First-principles data

SCAN+rVV10 predicts that LaMgGa4 (space group P6/mmm) has a computed band gap of 0.0 eV.
LDA gives AuBiTe (space group C2/c) (remark: doubtful: it relaxed to a cell whose proportions differ from the given one's by over 8%) a computed band gap of 0.0 eV.
r²SCAN predicts that BaAlCuS3 (space group Cmcm) has a density of 4.460 g/cm³, a mean distance to the nearest neighbour of 2.454 Å, a lattice constant a of 3.765 Å, a lattice constant b of 13.24 Å, a lattice constant c of 9.679 Å and a mean distance from the Al site to its 6 nearest neighbours of 2.514 Å.
When unstrained ZnSnP2 (I-42d) is measured, the band gap is 1.66 eV (298 K, direct). r²SCAN predicts that ordered chalcopyrite ZnSnP2 ((001)-plane biaxial strain: +2%, cell clamped out of plane) has a computed band gap of 1.0 eV.
r²SCAN predicts that Cu9In2Ge (space group P4/mmm) has a density of 9.080 g/cm³, a mean distance to the nearest neighbour of 2.617 Å, a lattice constant a of 3.770 Å, a lattice constant c of 11.25 Å and a mean distance from the In site to its 12 nearest neighbours of 2.692 Å.
B1WC gives ordered Sc0.25In0.5Ga0.25N (space group Cmmm) a computed smallest direct gap of 1.921 eV.
SCAN+rVV10 predicts that NaAlSe2 (space group I-42d) (+0.8% uniaxial strain along [110]) has a hole mass (harmonic mean over directions) of 0.636 m_e.
MACE-MPA-0 (machine-learned potential) gives Pb3ZrTiRuO9 (space group Amm2) a volume of 14 Å³ per atom.
vdW-DF-cx gives an atomically thin sheet of SnInBiTe4 (remark: doubtful: it includes the strain energy of another functional's geometry) an energy of formation of -0.2 eV per atom.
r2SCAN+rVV10 predicts that CO2 (space group Pnma) has a hole mass (harmonic mean over directions) of 4.148 m_e.
GGA-PBEsol gives Ta4RuCo4Ni (space group P4/mmm) (remark: doubtful) a net moment of 0.3 μB per atom.
PBE0 gives MgTlAlTe4 (space group I-4) (at the lattice parameters of MgInAlTe4) a computed band gap of 1.8 eV.